At the r²SCAN level, stannite-type copper cadmium tin sulphide shows a wavenumber shift per unit pressure of the highest-lying mode of 6.7 cm-1/GPa, a mode Grüneisen parameter of the highest-frequency phonon of 1.40, a lowest mode gamma of vibrations at 50 cm-1 or higher of -1.6 and an incompressibility of 72 GPa. According to r²SCAN, rhombohedral BiAlO3 in R3c has a highest infrared-active longitudinal optical mode frequency of 685 1/cm. According to r2SCAN + SOC, conduction electrons in ordered Mg$_{0.75}$Zn$_{0.25}$S in #215 has a maximum PF/τ at 600 K with a Seebeck coefficient of at least 100 μV/K in magnitude of 5.7 ×10¹⁰ W/(m K² s) and a maximum PF/τ at 900 K with a Seebeck coefficient of at least 100 μV/K in magnitude of 12 ×10¹⁰ W/(m K² s). According to r2SCAN+U, TiNiZnO$_{4}$ in #74 (at 600 K) has a frequency below which phonons contribute 50% of κ$_{L}$ of 67 1/cm and a frequency below which phonons contribute 90% of κ$_{L}$ of 222 1/cm. According to r²SCAN, Al$_{8}$Cu$_{4}$Ca in #139 has a total e–ph coupling constant of 0.19, a relative contribution of the three lowest phonon branches to λ of 15 %, a superconducting transition temperature of 0.00 K, an anisotropic superconducting transition temperature of 0.00 K, an electronic heat capacity coefficient renormalised by electron-phonon coupling of 7.5 mJ/(K² mol of formula units) and a DOS at E$_{F}$ summed over both spin channels of 0.20 per eV per atom. At the r²SCAN level, metallic silver (at 300 K) shows a median free path ℓ of the phonons that carry heat of 5.0 nm, a κ-weighted median phonon speed of 1.8 km/s and a median τ$_{ph}$ (heat carriers) of 2.4 ps. At the r2SCAN + SOC level, conduction electrons in wurtzite boron nitride shows a max. power factor/τ (T = 300 K) of 5.6 ×10¹⁰ W/(m K² s), a max. power factor/τ (T = 600 K) of 16 ×10¹⁰ W/(m K² s) and a max. power factor/τ (T = 900 K) of 29 ×10¹⁰ W/(m K² s). According to r2SCAN+U, MoInZnO₄ in #74 has a u$_{rms}$(Mo) along a at 298 K of 0.061 Å, an rms vibrational amplitude of Mo in the b direction at 298 K of 0.066 Å, a square root of the c-axis mean-square displacement (MSD) of Mo at 298 K of 0.058 Å, a u$_{rms}$(O) along a at 298 K of 0.075 Å, an rms vibrational amplitude of O in the b direction at 298 K of 0.075 Å and a square root of the c-axis mean-square displacement (MSD) of O at 298 K of 0.072 Å.